First-principles data

LaYTi2O6 [P4/mmm, #123] | DFT (LDA) (remark: doubtful: it includes the strain energy of another functional's geometry) | ΔH_f: -3.4 eV per atom
PbAl2ZrO6 [I-42m] | DFT-PBE (remark: doubtful: it includes the strain energy of another functional's geometry) | ΔH_f: -2.5 eV per atom
In2BN3 [P3m1, #156] | PET-OMat-S (machine-learned potential) | ΔH_f: 0.2 eV per atom
NaScBi2As2 [Pmm2, #25] | PET-OMat-S (machine-learned potential) | ΔH_f: -0.4 eV per atom
AuGaO2 [P63/mmc] | DFT-PBE | ΔH_f: -1.2 eV per atom
LaRh2InBi [I4mm, #107] | DFT-PBE (remark: doubtful: it includes the strain energy of another functional's geometry) | ΔH_f: -0.4 eV per atom
PdFe3 [R-3m, #166] | WC (remark: doubtful: it includes the strain energy of another functional's geometry) | ΔH_f: 0.1 eV per atom
YSc2N3 [I4/mmm, #139] | BLYP | ΔH_f: -1.8 eV per atom
Au4MgGe [P-6m2] | DFT-PBE | ΔH_f: -0.2 eV per atom
Al2PSb [R3m] | DFT-r2SCAN | ΔH_f: -0.4 eV per atom
Fe4N [P-43m, #215] | PET-OMat-S (machine-learned potential) | ΔH_f: 0.2 eV per atom; vs measured: formation enthalpy -11.1 kJ/mol, or -0.023 eV/atom (cubic, 298 K)
BaLaSn2O6 [R32, #155] | MACE-MPA-0 (machine-learned potential) | ΔH_f: -2.4 eV per atom
ScIn2N3 [P3m1] | DFT (LDA) | ΔH_f: -0.8 eV per atom
Ba2BiTaO6 [P4/mmm] | RPBE | ΔH_f: -2.3 eV per atom
VCoGe [P63/mmc, #194] | MACE-MPA-0 (machine-learned potential) | ΔH_f: -0.3 eV per atom
Ni2NCl [P3m1, #156] | DFT-PBE (remark: doubtful: it includes the strain energy of another functional's geometry) | ΔH_f: 0.2 eV per atom
In2BP2As [Imm2, #44] | DFT-r2SCAN | ΔH_f: -0.2 eV per atom
Ta2Si4C3Ge3 [P3m1, #156] | rev-vdW-DF2 | ΔH_f: 0.1 eV per atom
Ni7Si4 [P-6m2] | MACE-MPA-0 (machine-learned potential) | ΔH_f: -0.5 eV per atom
Na2SnCSiO7 [P21/m, #11] | DFT-PBEsol | ΔH_f: -2.0 eV per atom
GeSi9 [Cm, #8] | DFT-PBE | ΔH_f: 0.0 eV per atom
LiTi3S6 [P-3m1, #164] | DFT (LDA) (remark: doubtful: it includes the strain energy of another functional's geometry) | ΔH_f: -1.7 eV per atom
InOCl, sheet | DFT-r2SCAN (remark: doubtful: it includes the strain energy of another functional's geometry) | ΔH_f: -1.7 eV per atom
Ga3AlAs2Sb2 [R3m, #160] | DFT-PBE | ΔH_f: -0.2 eV per atom
Pt3Ni3As2 [P-4m2, #115] | PET-OMat-S (machine-learned potential) | ΔH_f: -0.1 eV per atom
MgSiSb2 [Pna21, #33] | DFT-r2SCAN (remark: doubtful: it includes the strain energy of another functional's geometry) | ΔH_f: -0.1 eV per atom
Rb4CuPBr3 [P-6m2, #187] | DFT-PBE | ΔH_f: -1.2 eV per atom
In6AlP7 [I-4m2, #119] | DFT-PBE (remark: doubtful: it includes the strain energy of another functional's geometry) | ΔH_f: -0.3 eV per atom
ScAl7N8 [Cm, #8] | DFT-r2SCAN (remark: doubtful: it includes the strain energy of another functional's geometry) | ΔH_f: -1.7 eV per atom
ZnLaScO4 [I4mm, #107] | DFT-PBEsol | ΔH_f: -2.6 eV per atom
Mn6FePd [Pm-3, #200] | PET-OMat-S (machine-learned potential) (remark: not the ground state) | ΔH_f: 0.1 eV per atom
Hf2ZrTiO8 [P1, #1] | DFT-PBEsol | ΔH_f: -3.5 eV per atom